Within MS-B86bl, a (110)-oriented In2SbTe surface (P4/mmm, No. 123) (9.1 Å thick) (remark: doubtful) is found to have a work function φ of 4.21 eV.